Calculated properties

scalar-relativistic MP2 gives an isolated neutral Cr–Br atom pair (lowest electronic state found, relative to the separate atoms) (remark: not checked against measurements) an interaction energy at a separation of 1.6 Å of 5.774 eV, an interaction energy at a separation of 1.8 Å of -0.070 eV and an interaction energy at a separation of 2 Å of -2.293 eV.

scalar-relativistic PBE0 gives an isolated pair of neutral Cr and La atoms (lowest electronic state found, relative to the separate atoms) (remark: not checked against measurements) an interaction energy at a separation of 1.3 Å of 34.80 eV, an interaction energy at a separation of 1.4 Å of 21.15 eV, an interaction energy at a separation of 1.5 Å of 12.51 eV, an interaction energy at a separation of 1.6 Å of 7.031 eV, an interaction energy at a separation of 1.8 Å of 1.353 eV and an interaction energy at a separation of 2 Å of -0.393 eV.

scalar-relativistic MP2 predicts that an isolated neutral B–K atom pair (lowest electronic state found, relative to the separate atoms) (remark: not checked against measurements) has an interaction energy at a separation of 0.3 Å of 994.8 eV, an interaction energy at a separation of 0.35 Å of 691.0 eV, an interaction energy at a separation of 0.4 Å of 497.2 eV, an interaction energy at a separation of 0.45 Å of 370.7 eV, an interaction energy at a separation of 0.5 Å of 286.0 eV and an interaction energy at a separation of 0.6 Å of 181.5 eV.

scalar-relativistic PBE0 gives an isolated neutral Br–Ba atom pair (lowest electronic state found, relative to the separate atoms) (remark: not checked against measurements) an interaction energy at a separation of 0.7 Å of 953.1 eV, an interaction energy at a separation of 0.8 Å of 578.7 eV, an interaction energy at a separation of 0.9 Å of 368.0 eV, an interaction energy at a separation of 1 Å of 245.1 eV, an interaction energy at a separation of 1.1 Å of 168.1 eV and an interaction energy at a separation of 1.2 Å of 116.4 eV.

scalar-relativistic Hartree-Fock predicts that an isolated pair of neutral Sn and Pt atoms (lowest electronic state found, relative to the separate atoms) (remark: not checked against measurements; lacks spin-orbit coupling, which matters here) has an interaction energy at a separation of 1.8 Å of 7.808 eV, an interaction energy at a separation of 2 Å of 1.771 eV and an interaction energy at a separation of 2.2 Å of -0.329 eV.

scalar-relativistic PBE0 predicts that an isolated neutral Ge–Se atom pair (lowest electronic state found, relative to the separate atoms) (remark: not checked against measurements) has an interaction energy at a separation of 0.25 Å of 11005.3 eV, an interaction energy at a separation of 0.3 Å of 7170.6 eV, an interaction energy at a separation of 0.35 Å of 4751.7 eV, an interaction energy at a separation of 0.4 Å of 3303.3 eV, an interaction energy at a separation of 0.45 Å of 2370.8 eV and an interaction energy at a separation of 0.5 Å of 1723.1 eV.

scalar-relativistic PBE0 predicts that an isolated neutral Cl–Pt atom pair (lowest electronic state found, relative to the separate atoms) (remark: not checked against measurements; lacks spin-orbit coupling, which matters here) has an interaction energy at a separation of 1 Å of 132.9 eV, an interaction energy at a separation of 1.1 Å of 81.61 eV, an interaction energy at a separation of 1.2 Å of 50.09 eV, an interaction energy at a separation of 1.3 Å of 30.18 eV, an interaction energy at a separation of 1.4 Å of 17.37 eV and an interaction energy at a separation of 1.5 Å of 9.106 eV.

scalar-relativistic LDA gives an isolated pair of neutral Ti and Cr atoms (lowest electronic state found, relative to the separate atoms) (remark: not checked against measurements) an interaction energy at a separation of 0.2 Å of 9918.3 eV, an interaction energy at a separation of 0.25 Å of 6155.8 eV, an interaction energy at a separation of 0.3 Å of 3959.2 eV, an interaction energy at a separation of 0.35 Å of 2643.8 eV, an interaction energy at a separation of 0.4 Å of 1839.6 eV and an interaction energy at a separation of 0.45 Å of 1331.4 eV.

scalar-relativistic LDA gives an isolated pair of neutral V and Te atoms (lowest electronic state found, relative to the separate atoms) (remark: not checked against measurements) an interaction energy at a separation of 0.7 Å of 618.8 eV, an interaction energy at a separation of 0.8 Å of 386.0 eV, an interaction energy at a separation of 0.9 Å of 252.5 eV, an interaction energy at a separation of 1 Å of 167.1 eV, an interaction energy at a separation of 1.1 Å of 109.9 eV and an interaction energy at a separation of 1.2 Å of 71.19 eV.

scalar-relativistic PBE0 gives an isolated neutral Sb–Pb atom pair (lowest electronic state found, relative to the separate atoms) (remark: not checked against measurements; lacks spin-orbit coupling, which matters here) an interaction energy at a separation of 2 Å of 2.996 eV, an interaction energy at a separation of 2.2 Å of -0.325 eV and an interaction energy at a separation of 2.4 Å of -1.580 eV.

scalar-relativistic CCSD(T) predicts that an isolated neutral Zr–Ta atom pair (lowest electronic state found, relative to the separate atoms) (remark: not checked against measurements; lacks spin-orbit coupling, which matters here) has an interaction energy at a separation of 1.8 Å of 0.271 eV.

scalar-relativistic CCSD(T) gives an isolated neutral C–Ar atom pair (lowest electronic state found, relative to the separate atoms) (remark: not checked against measurements) an interaction energy at a separation of 1.4 Å of 4.464 eV, an interaction energy at a separation of 1.5 Å of 3.070 eV, an interaction energy at a separation of 1.6 Å of 2.161 eV, an interaction energy at a separation of 1.8 Å of 1.099 eV, an interaction energy at a separation of 2 Å of 0.548 eV and an interaction energy at a separation of 2.2 Å of 0.253 eV.

scalar-relativistic ωB97M-V gives an isolated neutral Ru–Pd atom pair (lowest electronic state found, relative to the separate atoms) (remark: not checked against measurements) an interaction energy at a separation of 1.4 Å of 29.23 eV, an interaction energy at a separation of 1.5 Å of 17.86 eV, an interaction energy at a separation of 1.6 Å of 10.58 eV, an interaction energy at a separation of 1.8 Å of 3.259 eV, an interaction energy at a separation of 2 Å of -0.046 eV and an interaction energy at a separation of 2.2 Å of -1.071 eV.

scalar-relativistic r²SCAN gives an isolated pair of neutral Na and I atoms (lowest electronic state found, relative to the separate atoms) (remark: not checked against measurements) an interaction energy at a separation of 0.2 Å of 10334.3 eV, an interaction energy at a separation of 0.25 Å of 6372.2 eV, an interaction energy at a separation of 0.3 Å of 4235.5 eV, an interaction energy at a separation of 0.35 Å of 2956.7 eV, an interaction energy at a separation of 0.4 Å of 2102.8 eV and an interaction energy at a separation of 0.45 Å of 1519.3 eV.

scalar-relativistic MP2 gives an isolated neutral H–Lu atom pair (lowest electronic state found, relative to the separate atoms) (remark: not checked against measurements) an interaction energy at a separation of 0.7 Å of 40.31 eV, an interaction energy at a separation of 0.8 Å of 24.12 eV, an interaction energy at a separation of 0.9 Å of 14.55 eV, an interaction energy at a separation of 1 Å of 8.547 eV, an interaction energy at a separation of 1.1 Å of 4.598 eV and an interaction energy at a separation of 1.2 Å of 1.906 eV.

scalar-relativistic r²SCAN gives an isolated neutral F–S atom pair (lowest electronic state found, relative to the separate atoms) (remark: not checked against measurements) an interaction energy at a separation of 0.1 Å of 10714.0 eV, an interaction energy at a separation of 0.125 Å of 7523.5 eV, an interaction energy at a separation of 0.15 Å of 5559.3 eV, an interaction energy at a separation of 0.2 Å of 3308.7 eV, an interaction energy at a separation of 0.25 Å of 2091.4 eV and an interaction energy at a separation of 0.3 Å of 1381.6 eV.

scalar-relativistic MP2 gives an isolated neutral Mg–Cu atom pair (lowest electronic state found, relative to the separate atoms) (remark: not checked against measurements) an interaction energy at a separation of 0.15 Å of 11624.6 eV, an interaction energy at a separation of 0.2 Å of 6664.1 eV, an interaction energy at a separation of 0.25 Å of 4257.6 eV, an interaction energy at a separation of 0.3 Å of 2786.8 eV, an interaction energy at a separation of 0.35 Å of 1878.2 eV and an interaction energy at a separation of 0.4 Å of 1309.8 eV.

scalar-relativistic r²SCAN predicts that an isolated pair of neutral Kr and Zr atoms (lowest electronic state found, relative to the separate atoms) (remark: not checked against measurements; r2SCAN's free Zr atom has a configuration that isn't the lowest in CCSD(T)) has an interaction energy at a separation of 1.6 Å of 20.74 eV, an interaction energy at a separation of 1.8 Å of 10.04 eV, an interaction energy at a separation of 2 Å of 4.767 eV, an interaction energy at a separation of 2.2 Å of 2.204 eV, an interaction energy at a separation of 2.4 Å of 0.927 eV and an interaction energy at a separation of 2.6 Å of 0.352 eV.

scalar-relativistic r²SCAN predicts that an isolated pair of neutral Ne and Sb atoms (lowest electronic state found, relative to the separate atoms) (remark: not checked against measurements) has an interaction energy at a separation of 0.5 Å of 1000.5 eV, an interaction energy at a separation of 0.6 Å of 569.2 eV, an interaction energy at a separation of 0.7 Å of 347.2 eV, an interaction energy at a separation of 0.8 Å of 222.9 eV, an interaction energy at a separation of 0.9 Å of 143.5 eV and an interaction energy at a separation of 1 Å of 89.97 eV.

scalar-relativistic CCSD(T) predicts that an isolated neutral Be–As atom pair (lowest electronic state found, relative to the separate atoms) (remark: not checked against measurements) has an interaction energy at a separation of 0.35 Å of 774.1 eV, an interaction energy at a separation of 0.4 Å of 567.1 eV, an interaction energy at a separation of 0.45 Å of 419.4 eV, an interaction energy at a separation of 0.5 Å of 310.7 eV, an interaction energy at a separation of 0.6 Å of 174.8 eV and an interaction energy at a separation of 0.7 Å of 103.9 eV.

scalar-relativistic r²SCAN predicts that an isolated neutral As–Cs atom pair (lowest electronic state found, relative to the separate atoms) (remark: not checked against measurements) has an interaction energy at a separation of 1.3 Å of 68.20 eV, an interaction energy at a separation of 1.4 Å of 46.62 eV, an interaction energy at a separation of 1.5 Å of 31.65 eV, an interaction energy at a separation of 1.6 Å of 21.30 eV, an interaction energy at a separation of 1.8 Å of 9.363 eV and an interaction energy at a separation of 2 Å of 3.875 eV.

scalar-relativistic ωB97M-V gives an isolated neutral Cl–Pb atom pair (lowest electronic state found, relative to the separate atoms) (remark: not checked against measurements) an interaction energy at a separation of 0.3 Å of 8135.7 eV, an interaction energy at a separation of 0.35 Å of 5497.6 eV, an interaction energy at a separation of 0.4 Å of 3826.7 eV, an interaction energy at a separation of 0.45 Å of 2726.6 eV, an interaction energy at a separation of 0.5 Å of 1991.9 eV and an interaction energy at a separation of 0.6 Å of 1138.2 eV.

scalar-relativistic LDA predicts that an isolated neutral S–Re atom pair (lowest electronic state found, relative to the separate atoms) (remark: not checked against measurements) has an interaction energy at a separation of 0.6 Å of 902.8 eV, an interaction energy at a separation of 0.7 Å of 531.3 eV, an interaction energy at a separation of 0.8 Å of 323.0 eV and an interaction energy at a separation of 0.9 Å of 197.1 eV.

scalar-relativistic ωB97M-V predicts that an isolated pair of neutral Y and Sb atoms (lowest electronic state found, relative to the separate atoms) (remark: not checked against measurements) has an interaction energy at a separation of 0.7 Å of 996.9 eV, an interaction energy at a separation of 0.8 Å of 598.6 eV, an interaction energy at a separation of 0.9 Å of 373.4 eV, an interaction energy at a separation of 1 Å of 243.3 eV, an interaction energy at a separation of 1.1 Å of 163.7 eV and an interaction energy at a separation of 1.2 Å of 111.9 eV.